crystal; space group; method; c33 [GPa]; c44 [GPa]; ν_H; longitudinal wave velocity of the polycrystalline aggregate [km s⁻¹]; aggregate shear-wave velocity V_S [km s⁻¹]; Θ_D (elastic) [K]
BaCaTi2O6; P4mm; r2SCAN+rVV10; 132.1; 16.06; 0.346; 6.203; 3.013; 438.1
trigonal AlBNP; P3m1; r2SCAN; 408.5; 90.21; 0.210; 10.75; 6.517; 951.4